{"compound": "Mn4C3O", "space_group": "Cmmm", "method": "PBEsol+DMFT", "largest long-lived d-shell local moment in the paramagnetic state [Bohr magnetons]": 2.888, "largest equal-time local magnetic moment of any d shell [Bohr magnetons]": 3.219}
{"compound": "Na₃MoO₄", "space_group": "I4̄2m", "method": "PBEsol+DMFT", "largest long-lived d-shell local moment in the paramagnetic state [Bohr magnetons]": 0.791, "largest equal-time local magnetic moment of any d shell [Bohr magnetons]": 1.630}
{"compound": "Sr8Ir4CoPt3", "space_group": "R3m", "method": "PBEsol+DMFT", "largest long-lived d-shell local moment in the paramagnetic state [Bohr magnetons]": 1.343, "largest equal-time local magnetic moment of any d shell [Bohr magnetons]": 1.720}
{"compound": "LaCoNb2O7Br", "space_group": "P4/mmm", "system": "+1.5% biaxial strain in the (001) plane, other dimensions held", "method": "PBEsol+DMFT", "largest long-lived d-shell local moment in the paramagnetic state [Bohr magnetons]": 2.858, "largest equal-time local magnetic moment of any d shell [Bohr magnetons]": 2.890}
{"compound": "Ba₂PtFeZn₆", "space_group": "Fm3̄m", "method": "PBEsol+DMFT", "largest long-lived d-shell local moment in the paramagnetic state [Bohr magnetons]": 0.254, "largest equal-time local magnetic moment of any d shell [Bohr magnetons]": 1.666, "quasiparticle mass renormalisation": 1.125}
{"compound": "Ti₄CrN₄", "space_group": "I4/m", "method": "PBEsol+DMFT", "largest long-lived d-shell local moment in the paramagnetic state [Bohr magnetons]": 0.914, "largest equal-time local magnetic moment of any d shell [Bohr magnetons]": 2.157, "quasiparticle mass renormalisation": 1.628}
{"compound": "SmFeGe", "space_group": "P4/nmm", "method": "PBEsol+DMFT", "largest long-lived d-shell local moment in the paramagnetic state [Bohr magnetons]": 0.495, "largest equal-time local magnetic moment of any d shell [Bohr magnetons]": 1.827, "quasiparticle mass renormalisation": 1.413}
{"compound": "ZrTiVSe₆", "space_group": "Cm", "method": "PBEsol+DMFT", "remark": "doubtful: differences from other cells or methods may come from unequal k-meshes, smearings or other settings", "largest long-lived d-shell local moment in the paramagnetic state [Bohr magnetons]": 1.323, "largest equal-time local magnetic moment of any d shell [Bohr magnetons]": 2.144, "quasiparticle mass renormalisation": 1.994}
{"compound": "CaFeOS", "space_group": "P21", "system": "on the lattice of CaFeOSe", "method": "PBEsol+DMFT", "largest long-lived d-shell local moment in the paramagnetic state [Bohr magnetons]": 3.812, "largest equal-time local magnetic moment of any d shell [Bohr magnetons]": 3.839}
{"compound": "CoPd₄Ga₅", "space_group": "P4/mmm", "method": "PBEsol+DMFT", "largest long-lived d-shell local moment in the paramagnetic state [Bohr magnetons]": 0.349, "largest equal-time local magnetic moment of any d shell [Bohr magnetons]": 1.371, "quasiparticle mass renormalisation": 1.273}
{"compound": "NbAg₂", "space_group": "P6/mmm", "system": "[0001], [11̄00] shear strain component = +2.25%", "method": "PBEsol+DMFT", "largest long-lived d-shell local moment in the paramagnetic state [Bohr magnetons]": 0.152, "largest equal-time local magnetic moment of any d shell [Bohr magnetons]": 1.803, "quasiparticle mass renormalisation": 1.153}
{"compound": "Rh₇Ge", "space_group": "Pmm2", "method": "PBEsol+DMFT", "largest long-lived d-shell local moment in the paramagnetic state [Bohr magnetons]": 0.165, "largest equal-time local magnetic moment of any d shell [Bohr magnetons]": 1.319, "quasiparticle mass renormalisation": 1.226}
{"compound": "TiVN2", "space_group": "R-3m", "system": "-0.75% biaxial strain in the (0001) plane", "method": "PBEsol+DMFT", "largest long-lived d-shell local moment in the paramagnetic state [Bohr magnetons]": 0.654, "largest equal-time local magnetic moment of any d shell [Bohr magnetons]": 1.893, "quasiparticle mass renormalisation": 1.682}
{"compound": "Cr₆AlP", "space_group": "Pm3̄", "method": "PBEsol+DMFT", "largest long-lived d-shell local moment in the paramagnetic state [Bohr magnetons]": 0.111, "largest equal-time local magnetic moment of any d shell [Bohr magnetons]": 1.939, "quasiparticle mass renormalisation": 1.251}
{"compound": "Mg₄CrSTe₄", "space_group": "I4̄", "method": "PBEsol+DMFT", "largest long-lived d-shell local moment in the paramagnetic state [Bohr magnetons]": 4.102, "largest equal-time local magnetic moment of any d shell [Bohr magnetons]": 4.182}
{"compound": "Zr4RuAu", "space_group": "P4/mmm", "method": "PBEsol+DMFT", "largest long-lived d-shell local moment in the paramagnetic state [Bohr magnetons]": 0.066, "largest equal-time local magnetic moment of any d shell [Bohr magnetons]": 1.471, "quasiparticle mass renormalisation": 1.026}